Calculated properties

Crystal; Symmetry; Case; Functional; Result
alpha-lithium nitridovanadate; -; mobile holes (h⁺); r2SCAN with spin–orbit coupling; "Seebeck coefficient at 300 K (doping 1e+18 per cm³) 532 μV/K; Seebeck coefficient at 300 K (doping 1e+19 per cm³) 336 μV/K; Seebeck coefficient at 300 K (doping 1e+20 per cm³) 154 μV/K; Seebeck coefficient at 300 K (doping 1e+21 per cm³) 43 μV/K"
MgSr3GeN4; Pnna; -; DFT (r2SCAN); "mean linear thermal expansion at 300 K 10.4 ppm/K; mean linear thermal expansion from 300 to 1000 K 11.7 ppm/K; fully quasi harmonic thermal expansion at 300 K 10.8 ppm/K; mean Gruneisen parameter at 300 K 1.17; thermal pressure at 300 K 2.4 MPa/K; zero point swelling 0.72 % of volume"
diarsenic pentoxide (As2O5); P212121; at 300 K; DFT (r2SCAN); "cubic forces at classical thermal displacements percent of harmonic 13; four phonon percent of heat carrying phonons scattering 19; tunnelling percent of conductivity 9"
Mg(HSeO3)2·4H2O; C2/c; -; r2SCAN+rVV10; "rms displacement at 298 K (Mg, a) 0.115 Å; rms displacement at 298 K (Mg, b) 0.123 Å; rms displacement at 298 K (Mg, c) 0.109 Å; rms displacement at 298 K (H, a) 0.193 Å; rms displacement at 298 K (H, b) 0.191 Å; rms displacement at 298 K (H, c) 0.192 Å"
ScAuSrS3; P21/m; at 600 K; DFT (r2SCAN); "frequency below which heat is carried (50%) 56 cm-1; frequency below which heat is carried (90%) 193 cm-1"
Rh3Tl2S2; R-3m; -; DFT (r2SCAN); phonon energy below which half of the resistivity at 77 K lies 9.6 meV
Au3Pr3Sb4; I-43d; at 300 K; r2SCAN+rVV10; "lattice thermal conductivity 1.7 W/(m K); isotopically pure lattice thermal conductivity 1.8 W/(m K); lattice thermal conductivity in 100 nm grains 1.1 W/(m K); lattice thermal diffusivity 1.1 mm²/s; isochoric heat capacity 1.58 MJ/(m³ K); heat capacity weighted anharmonic linewidth percent of frequency 1.4"
Ga2Sr3P4; C2/c; CB electrons; HSE06 with spin–orbit coupling; "highest power factor over relaxation time (300 K) 17 ×10¹⁰ W/(m K² s); highest power factor over relaxation time (600 K) 33 ×10¹⁰ W/(m K² s); highest power factor over relaxation time (900 K) 44 ×10¹⁰ W/(m K² s)"